First-principles data

crystal & space group & case & functional & remark & result \\
\hline
cubic Sc$_4$C$_3$N & Pm$\bar{3}$m, No. 221 & - & DFT-PBE & doubtful: it includes the strain energy of another functional's geometry & ΔH$_f$ -0.62 eV atom⁻¹ \\
Al2Se2ClBr & Pmm2 & O substituting for Br, under -1.2% of biaxial strain in the (001) plane (on the ordered crystal's own axes), 1 in 4 & PBE+D3(BJ) & doubtful & substitution energy -0.78 eV \\